Computed values

α-quartz silica [P3221], F_O-F_i pair, charge -1, spin 1/2, about C1 symmetry, nucleus: F with 1 Si at 1.67 Å, part of the defect, 2.8 Å from the atom with the most spin / HSE06 (remark: this charge is never the stable one; in a test radical the isotropic part was over 25% off the all-electron value) / ¹⁹F isotropic hyperfine interaction A_iso 214 MHz / ¹⁹F dipolar hyperfine coupling T (A∥ = A_iso + 2T) 66.5 MHz